First-principles data

crystal & case & theory & remark & result \\
\hline
gaseous GeMe3(OSiMe3) & name: trimethyl(trimethylsiloxy)germane & G0W0@ωB97X-D3(BJ)//ωB97X-D3(BJ) & not checked against measurements & ionisation energy of occupied level 13, counted from the highest, degenerate levels grouped 22.0 eV; ionisation energy of occupied level 14, counted from the highest, degenerate levels grouped 22.9 eV; ionisation energy of occupied level 15, counted from the highest, degenerate levels grouped 29.2 eV \\
gas-phase ligand exchange Mo(CH2CHCH2)Cp(CO)2 + SiH3N(CH3)2 → Mo(N(CH3)2)Cp(CO)2 + SiH3CH2CHCH2 & - & transition-state theory with Eckart tunneling on r2SCAN-D4//ωB97X-D3(BJ) & not checked against measurements; a lower saddle may exist & log10(k$_{∞}$/cm³ molecule⁻¹ s⁻¹) at 100 °C -44.0; log10(k$_{∞}$/cm³ molecule⁻¹ s⁻¹) at 200 °C -38.3; log10(k$_{∞}$/cm³ molecule⁻¹ s⁻¹) at 300 °C -34.5; log10(k$_{∞}$/cm³ molecule⁻¹ s⁻¹) at 400 °C -31.8 \\